Simulation summary

Compound, Space group, System, Theory, Remark, Result
NbRuSr2O6, "C2/m, no. 12", -0.8% biaxial strain in the (001) plane, RPBE, -, electronic density of states near the Fermi level (within about 0.2 eV) 0.327 states/eV per atom; spin polarization around the Fermi energy -82.01 %; largest local spin magnetic moment μ_spin 0.719 μ_B
PtAg2, I4/mmm, -, TPSS, -, electronic density of states near the Fermi level (within about 0.2 eV) 0.407 states/eV per atom; average band velocity magnitude at EF 8.352 10⁵ m/s
BN (boron nitride), "P-6m2, no. 187", -, PBE, -, electronic density of states near the Fermi level (within about 0.2 eV) 0.213 states/eV per atom; average band velocity magnitude at EF 8.771 10⁵ m/s
SrPd2As2, I4/mmm, -, revTPSS, "doubtful: the k-mesh, or the interpolation on it, may be too coarse", electronic density of states near the Fermi level (within about 0.2 eV) 0.388 states/eV per atom